monoclinic Pb₃S₂Br₂ [C2/m]
functional: rSCAN
hole mass (harmonic mean over directions): 0.389 m_e